r2SCAN gives Sc₂Rh₃Bi₂ (P4/mmm) a density of 9.19 g/cm³, an atomization energy per atom of 4.78 eV atom⁻¹ and a total DOS at the Fermi energy of 0.586 per eV per atom.